Computed values

| formula | symmetry | case | theory | zero-frequency IPA refractive index n(0) including spin–orbit interaction | static birefringence Δn (IPA, with SOC) |
|---|---|---|---|---|---|
| TeSe2 | C2 | gap: HSE06, wavelength: 589, thickness: 500 | r2SCAN with spin-orbit coupling, by independent particles and with the shift to HSE06's gap, at long wavelengths | 4.99 | 1.479 |